a collision-limit estimate on r²SCAN-D4//PBE0-D3(BJ) run on gas-phase reaction [MoCp(CO)3]2 → 2 MoCp(CO)3 (remark: not checked against measurements) finished: log10 of an upper bound on the high-pressure rate constant in s⁻¹ (200 °C) = 3.7, log10 of an upper bound on the high-pressure rate constant in s⁻¹ (300 °C) = 6.8, log10 of an upper bound on the high-pressure rate constant in s⁻¹ (400 °C) = 9.0
PBEsol ΔSCF on r²SCAN+rVV10 geometries run on (101)-oriented α-cristobalite SiO2 with a single-silanol surface concentration of 4.9 × 10¹⁴ cm⁻², C atom (in C6H18N3Sn; bonded to 3 H and N; one of 6 alike) of the adsorbed product of the step O-H* + Sn(NMe2)4 → O-Sn(NMe2)3* + HNMe2, adsorbed at an areal density of 0.61/nm² (remark: its lab check passed, but had no case like this; the product may have lower forms) finished: core-level C 1s binding energy (from the vacuum level of the adsorbate-free surface, calibrated to one measured line) = 291.33 eV
r²SCAN + SOC + Boltzmann transport run on Cu2La in P6/mmm, no. 191 (remark: the same calculation in r2SCAN missed its lab check) finished: electron mean free path at 295 K, as ρλ over the phonon-limited resistivity (along a) = 6.00 nm, electron mean free path at 295 K, as ρλ over the phonon-limited resistivity (along c) = 5.60 nm, current-weighted electron mean free path at 295 K (along a) = 6.32 nm, current-weighted electron mean free path at 295 K (along c) = 6.24 nm
optB88-vdW//r²SCAN+rVV10 run on clean W(110), reaction MoF6 → MoF5* + F* at a full inhibitor layer of acetic acid (bound by AcOH → C2H3O2* + ½ H2; 7.4 per nm²), less one molecule per cell,, in-plane cell area 1.48 nm² (remark: not checked against measurements; the adsorbed precursor is ionized, so this holds only at about one per cell) finished: activation barrier (from the adsorbed state) = 1.29 eV
r²SCAN ΔSCF on r²SCAN+rVV10 geometries run on AlN(10-10) surface with every topmost Al capped by one NH2 and every topmost N by one H, Al atom (in CH5AlN; bonded to N and C, and to 2 N of the surface) of the adsorbed product of the step N-AlMe2* + NH3 → N-AlMe(NH2)* + CH4 (earlier: AlMe3 monomer binds at N-H and loses Me as CH4), adsorbed at an areal density of 1.08/nm² (remark: its lab check passed, but had no case like this; its calibration, in a metal, may not carry over; the product may have lower forms) finished: core-level Al 2p3/2 binding energy (from the vacuum level of the adsorbate-free surface, calibrated to one measured line) = 77.34 eV
HISS run on c-Si, Cu_Si, spin state with total moment 1 μB for defect charge 0 and 0 μB for defect charge -1 (remark: the spin is unsure; a lower electronic state was found; such values missed their lab check) finished: emission width at 0 K (hole capture at charge -1) = 0.10 eV
HSE06 on r²SCAN geometries run on amorphous In-Ga-Zn oxide (In:Ga:Zn = 2:1:3), In atom (neighbours O at 2.08, 2.12, 2.18, 2.21, 2.27 and 2.29 Å; nearest metal Zn at 3.11 Å; 3.53 Å from the defect) at an O vacancy (charge +1; the missing O was bonded to 2 In and 2 Zn; nearest metals Zn at 2.0 Å, In at 2.1 Å, In at 2.4 Å, Zn at 2.8 Å and In at 3.4 Å) (remark: a learned potential made the glass; it may ionize in a larger cell; this form is never the stable one in HSE06) finished: net s spin on the atom (in its PAW sphere) = 0.004 electrons, net p spin on the atom (in its PAW sphere) = 0.000 electrons, net d spin on the atom (in its PAW sphere) = 0.000 electrons
ωB97M-V/SMD//B3LYP-D4 run on aqueous Si(OH)3-CH2SiH3 + H3O⁺ acid hydrolysis reaction (Si–C cleavage, cluster model of SiC or SiCO), 1 further explicit water, etchant at 1 mol/L, dissociative path (remark: this method missed its lab check; with so few waters the separated reactants lie too high, so the etchant seems too reactive) finished: Gibbs energy barrier at 25 °C (largest rise from the reactants or any minimum reached first) = 152.0 kJ/mol, log10 of the Eyring rate per bond in s⁻¹ (25 °C, 1 mol/L of etchant) = -13.8, log10 of the second-order Eyring rate constant per bond in L mol⁻¹ s⁻¹ (25 °C, dilute limit) = -13.8